Compound & Symmetry & Case & Theory & Remark & Harmonic average of the effective mass of holes over crystal directions [mₑ] \\
\hline
cesium silver fluoride CsAgF$_{2}$ & No. 166 & - & PBEsol+U & doubtful & 2.181 \\
copper scandium aluminum oxide Cu$_{2}$ScAlO$_{4}$ & No. 12 & uniaxial [010] strain of +0.5% & PBEsol & doubtful & 5.347 \\